Calculated properties

bare, unpassivated (10-10) GaN, surface Ga atom (bonded to 3 N, and to S of the adsorbate; 0.1 Å below the adsorbate-free surface's top heavy atom) beside intact adsorbed EtSH, adsorbate coverage of 1.01 per nm² | HSE06 ΔSCF on r2SCAN+rVV10 geometries (remark: its lab check passed, but had no case like this; its calibration, in a metal, may not carry over; at best metastable, as a reacted form is lower) | Ga 2p3/2 binding energy (referenced to the vacuum level of the adsorbate-free surface, calibrated to one measured line) 1121.94 eV
OH-terminated β-Ga2O3(010) with 5.8 terminal and 5.8 bridging hydroxyls per nm², surface Ga atom (bonded to 5 O, and to C of the adsorbate; 1.6 Å below the adsorbate-free surface's top heavy atom) beside the adsorbed product of the step O-GaMe2* → O-Ga(CH2)* + CH4 (earlier: GaMe3 binds at O-H and loses Me as CH4), adsorbate coverage of 0.73 per nm² | PBEsol ΔSCF on r2SCAN+rVV10 geometries (remark: its lab check passed, but had no case like this; its calibration, in a metal, may not carry over; the product may have lower forms) | Ga 2p3/2 binding energy (referenced to the vacuum level of the adsorbate-free surface, calibrated to one measured line) 1121.94 eV